Computed values

RPBE on r²SCAN geometries run on initially bare amorphous HfO2 surface with O replaced by 2 F (0.8 per nm²), recoil ejection of F from the surface, F atom 0.57 Å below the topmost atom, with 2 F-Hf bonds to the surface, recoil along the outward surface normal, 1.19 nm² cell, 0 K (remark: not checked against measurements; a learned potential made the glass) finished: frozen-atom removal energy (to take neutral F far away with every atom frozen) = 7.02 eV